{"compound": "tetragonal Cd₃SnTe₄", "space_group": "I4̄2m", "method": "PET-OMAD-S (machine-learned potential)", "formation energy per atom [eV/atom]": -0.24}
{"compound": "Rb3Cr3TeS5", "space_group": "Cm", "method": "DFT-PBEsol", "formation energy per atom [eV/atom]": -0.81}
{"compound": "CsMg4P2As", "space_group": "P4/mmm", "method": "SevenNet-0+D3(BJ) (machine-learned potential)", "formation energy per atom [eV/atom]": -0.63}
{"compound": "cubic La₃YO", "space_group": "Pm3̄m", "method": "DFT-HSE06", "formation energy per atom [eV/atom]": -1.16}
{"compound": "cubic KAg₃TiSe₄", "space_group": "P4̄3m", "method": "PBEsol+SOC", "formation energy per atom [eV/atom]": -0.65}
{"compound": "hexagonal ScCu₂Al₃", "space_group": "P6/mmm", "method": "r²SCAN+SOC", "formation energy per atom [eV/atom]": -0.39}
{"compound": "trigonal Hf₂Ti₂C", "space_group": "P3̄m1", "method": "DFT-HSE06", "formation energy per atom [eV/atom]": -0.35}
{"compound": "rhombohedral Mg₂Sn₃S₅", "space_group": "R3̄m", "method": "DFT-PBEsol", "formation energy per atom [eV/atom]": -0.83}
{"compound": "hexagonal Zr₃N", "space_group": "P6₃22", "method": "BEEF-vdW", "formation energy per atom [eV/atom]": -0.90}
{"compound": "cubic YAu₂Tl", "space_group": "Fm3̄m", "method": "PET-OMat-S (machine-learned potential)", "formation energy per atom [eV/atom]": -0.54}
{"compound": "LiTaIrAl", "space_group": "F-43m", "method": "DFT-PBEsol", "formation energy per atom [eV/atom]": -0.67}
{"compound": "hexagonal TaTiC₂", "space_group": "P6̄m2", "method": "SCAN", "formation energy per atom [eV/atom]": -0.11}
{"compound": "Sr2N2Cl", "space_group": "C2/c", "method": "r²SCAN-L", "remark": "doubtful: it includes the strain energy of another functional's geometry", "formation energy per atom [eV/atom]": -1.33}
{"compound": "tetragonal RuRhPt₂Al₄", "space_group": "P4mm", "method": "PET-OMat-S (machine-learned potential)", "formation energy per atom [eV/atom]": -0.94}
{"compound": "cubic Li₂CdSn", "space_group": "F4̄3m", "method": "DFT-HSE06", "formation energy per atom [eV/atom]": -0.36}
{"compound": "tetragonal InCuHgSiS₄", "space_group": "I4̄", "method": "DFT-r2SCAN", "formation energy per atom [eV/atom]": -0.39}
{"compound": "VMo2Co9", "space_group": "P-3m1", "method": "SevenNet-l3i5 (machine-learned potential)", "formation energy per atom [eV/atom]": -0.10}
{"compound": "cubic HfPdNiAl", "space_group": "F4̄3m", "method": "RPA@r²SCAN", "formation energy per atom [eV/atom]": -0.69}
{"compound": "MAX-phase V₂GaN", "method": "SCAN+rVV10", "remark": "doubtful: it includes the strain energy of another functional's geometry", "formation energy per atom [eV/atom]": -0.90}
{"compound": "tetragonal LaScNb₂O₈", "space_group": "I4̄", "method": "DFT-HSE06", "formation energy per atom [eV/atom]": -3.17}
{"compound": "monoclinic SnPbZn₂SeTe₃", "space_group": "Pm", "method": "r²SCAN+rVV10", "formation energy per atom [eV/atom]": -0.42}
{"compound": "monoclinic Sn₂Sb₂Te₃Se₂", "space_group": "Cm", "method": "DFT-HSE06", "formation energy per atom [eV/atom]": -0.18}
{"compound": "tetragonal PtCdAgZn", "space_group": "P4mm", "method": "PET-MAD-S 1.6 (machine-learned potential)", "formation energy per atom [eV/atom]": -0.20}
{"compound": "rhombohedral ScIn₃O₆", "space_group": "R3", "method": "DFT-PBEsol", "formation energy per atom [eV/atom]": -2.11}